DFT results

r²SCAN + Landauer transport gives the H-decorated Σ17 [001](530) symmetric tilt GB of bcc-Mo (at interstitial sites, 3.46 atoms nm⁻² of solute) (remark: this method missed its lab check on pure metals' clean boundaries; the solute changed the boundary's structure; may not be converged) an additional specific resistance due to the solute of -0.017 fΩ m², a resistance-area product of 0.843 fΩ m², an average probability of electron reflection of 50.3 % and a G/A (Landauer) of 0.5961 ×10¹⁵ S/m². r²SCAN + Landauer transport predicts that Mn_Al substitution at the Σ3 (111)[1-10] STGB in CsCl-type NiAl (7.04 solute atoms/nm²) (remark: this method missed its lab check on pure metals' clean boundaries; what a magnetic solute adds depends strongly on the functional; may not be converged) has an additional specific resistance due to the solute of 0.638 fΩ m², a resistance-area product of 1.34 fΩ m², an average probability of electron reflection of 59.1 % and a G/A (Landauer) of 0.4419 ×10¹⁵ S/m².